Simulation summary

When Ta at the Y position in B2 InY (site fraction 1/16) is calculated with HSE06, the density of states within about 0.4 eV of the Fermi level is 0.517 states/eV per atom.

We ran SCAN on Ti6Rh7Al16 (Fm-3m) and found that its density of states within about 0.4 eV of the Fermi level is 0.543 states/eV per atom.

We ran BEEF-vdW on a neutral vacancy on the Mn sublattice (11-fold site) in hexagonal Mn6CaAs4 (P-6m2) (33-atom supercell) (remark: not the ground state) and found that its density of states within about 0.4 eV of the Fermi level is 0.740 states/eV per atom, its spin polarisation near the Fermi level is -6.47 %, its net spin moment of the cell is 48.32 μB and its largest spin moment on one atom is 3.244 μB.

We ran PBEsol on Pt at the Cu position in hexagonal Zn3Cu2Y (P6/mmm) (site fraction 1/12) and found that its density of states within about 0.4 eV of the Fermi level is 0.464 states/eV per atom.

When triclinic Ag6Au2Fe (P-1) is calculated with r2SCAN, the density of states within about 0.4 eV of the Fermi level is 0.375 states/eV per atom, the spin polarisation near the Fermi level is -31.78 % and the largest spin moment on one atom is 3.260 μB.

We ran TM on TaNbMo2 (P4/mmm) and found that its density of states within about 0.4 eV of the Fermi level is 0.719 states/eV per atom.

We ran PBEsol on Y substituting for Zr in Be17Zr2 (R-3m) (1 in 4) and found that its density of states within about 0.4 eV of the Fermi level is 0.165 states/eV per atom.

When Pt substituting for Cu in LaCu2Zn2 (I4/mmm) (1 in 10) is calculated with r2SCAN, the density of states within about 0.4 eV of the Fermi level is 0.590 states/eV per atom.

When Au at the Pd position (4-fold site) in orthorhombic Al4AgPd3Y2 (C222) (site fraction 1/9) is calculated with PBEsol, the density of states within about 0.4 eV of the Fermi level is 0.598 states/eV per atom.

When orthorhombic lanthanum titanium trioxide is calculated with r2SCAN, the density of states within about 0.4 eV of the Fermi level is 0.492 states/eV per atom.

When a neutral As vacancy in Ca6NiAs2 (P-62m) (27-atom cell) is calculated with LDA, the density of states within about 0.4 eV of the Fermi level is 0.550 states/eV per atom.

When La at the Y position in tetragonal ScY4Se4 (I4/m) (site fraction 1/16) is calculated with HSE06, the density of states within about 0.4 eV of the Fermi level is 0.541 states/eV per atom.